Computed values

When CdSnP2 [R3m] (-0.8% uniaxial strain along [1-100]) is calculated with PBEsol, the N(E) within ~0.2 eV of EF is 0.136 states/eV per atom, the elastic strain energy is 0.278 meV atom⁻¹ and the uniaxial stress (+ tensile, − compressive) is -0.388 GPa.

We ran PBEsol on AuSn2 [I4/mmm] and found that its N(E) within ~0.2 eV of EF is 0.344 states/eV per atom and its ⟨vF⟩ is 9.766 10⁵ m/s.